Calculated properties

When Al(iPr-amd)Cl adsorbed on Al/Co-terminated CoAl(110) (iPr-amd: N,N'-diisopropylacetamidinate) is calculated with rev-vdW-DF2 (remark: the program warned about an electronic state), the q_ads (Bader) is 0.50 e, the ΔΦ upon adsorption (1 adsorbate per 1.6 nm²) is -1.01 eV and the highest harmonic wavenumber of the adsorbate is 3067 1/cm.

When Si2H6 adsorbed on Mo(110) precovered with 5.3 Cl per nm² (1.12 nm² cell) is calculated with rev-vdW-DF2 (remark: an adsorbate has partly split; it may split as it lands), the q_ads (Bader) is -0.69 e, the adsorbate-induced work function change is 0.10 eV and the highest harmonic wavenumber of the adsorbate is 2124 1/cm.